r2SCAN predicts that intermetallic LaNi5In (No. 194) has a magnetic moment per atom of 0.20 μB per atom.
r2SCAN predicts that Ni4AuS8 (nickel gold sulfide) (No. 216) has a magnetic moment per atom of 0.00 μB per atom.
r2SCAN+U predicts that TlWP2O8 (No. 2) has a magnetic moment per atom of 0.08 μB per atom.
r2SCAN predicts that YbRbP4O12 (No. 14) has a magnetic moment per atom of 0.06 μB per atom.
r2SCAN predicts that intermetallic HfTi2Ag (No. 123) has a magnetic moment per atom of 0.00 μB per atom.
r2SCAN predicts that Tc2O5 (ditechnetium pentoxide) (No. 15) has a magnetic moment per atom of 0.00 μB per atom.
r2SCAN gives SrCuS2O8 (No. 2) a magnetic moment per atom of 0.00 μB per atom.
r2SCAN gives Li3PaPu2Se6 (lithium protactinium plutonium selenide) (No. 12) a magnetic moment per atom of 1.00 μB per atom.
r2SCAN predicts that CrMn (Pm-3m) has a magnetic moment per atom of 0.35 μB per atom.
r2SCAN gives UNpN2 (uranium neptunium nitride) (No. 166) a magnetic moment per atom of 0.00 μB per atom.
r2SCAN gives Li2US3 (lithium uranium sulfide) (No. 12) a magnetic moment per atom of 0.33 μB per atom.
r2SCAN predicts that intermetallic Y3AgZn3 (No. 12) has a magnetic moment per atom of 0.15 μB per atom.